formula, symmetry, functional, result, lab value
Nb6C2O3N, Cm, r²SCAN, density 7.555 g/cm3; mean NN distance 2.088 Å; lattice parameter a 10.59 Å; unit-cell edge length b 5.920 Å; cell parameter along the c axis 5.131 Å; lattice angle β of the conventional cell 118.4 deg, -
Hf2Mo, P4/mmm, r²SCAN, density 12.80 g/cm3; mean NN distance 2.869 Å; lattice parameter a 3.362 Å; cell parameter along the c axis 10.39 Å; average distance from the Hf site to its first coordination shell 3.150 Å, -
cubic Pd3RuSi8, #221, r²SCAN, density 5.759 g/cm3; mean NN distance 2.447 Å; lattice parameter a 5.708 Å; average nearest-neighbor distance at the 8-coordinate Ru site 2.435 Å, -
rhombohedral RbLi2P, #166, GGA-PBEsol, density 2.338 g/cm3; mean NN distance 2.672 Å; lattice parameter a 4.313 Å; cell parameter along the c axis 17.24 Å; average nearest-neighbor distance at the 6-coordinate P site 2.507 Å, -
monoclinic Ca2ZnN2, #12, r²SCAN, density 3.529 g/cm3; mean NN distance 2.089 Å; lattice parameter a 11.14 Å; unit-cell edge length b 4.898 Å; cell parameter along the c axis 7.097 Å; lattice angle β of the conventional cell 122.5 deg, -
trigonal GaSiO3, #162, HSE, density 4.214 g/cm3; mean NN distance 1.723 Å; lattice parameter a 4.845 Å; cell parameter along the c axis 5.653 Å; average nearest-neighbor distance at the 6-coordinate Ga site 1.973 Å, -
orthorhombic SeO2, #40, GGA-PBEsol, density 4.136 g/cm3; mean NN distance 1.704 Å; lattice parameter a 5.105 Å; unit-cell edge length b 7.336 Å; cell parameter along the c axis 4.759 Å; average nearest-neighbor distance at the 3-coordinate Se site 1.762 Å, "SeO2 (selenolite, tetragonal, P42/mbc): density 4.161 g/cm³ (299 K, X-ray diffraction)"
orthorhombic Ni5AuPd2, #65, r²SCAN, density 11.48 g/cm3; mean NN distance 2.548 Å; lattice parameter a 5.313 Å; unit-cell edge length b 7.173 Å; cell parameter along the c axis 5.340 Å; average distance from Ni to its 12 nearest neighbors 2.616 Å, -
tetragonal Ti3WZn2, #123, r²SCAN, density 8.110 g/cm3; mean NN distance 2.718 Å; lattice parameter a 3.189 Å; cell parameter along the c axis 9.228 Å; average nearest-neighbor distance at the 14-coordinate Zn site 2.920 Å, -
cubic CsLi2Sb, #225, GGA-PBEsol, density 4.117 g/cm3; mean NN distance 3.277 Å; lattice parameter a 7.567 Å; average nearest-neighbor distance at the 8-coordinate Cs site 3.277 Å, -
orthorhombic PbMg3Se2Te2, #38, r²SCAN, density 4.592 g/cm3; mean NN distance 2.683 Å; lattice parameter a 4.394 Å; unit-cell edge length b 9.992 Å; cell parameter along the c axis 11.42 Å; average nearest-neighbor distance at the 4-coordinate Mg site 2.716 Å, -
KIO3, P63, r²SCAN, density 2.943 g/cm3; mean NN distance 1.972 Å; lattice parameter a 6.409 Å; cell parameter along the c axis 6.790 Å; average nearest-neighbor distance at the 6-coordinate K site 2.699 Å, KIO3 (monoclinic): density 3.89 g/cm³ (298 K)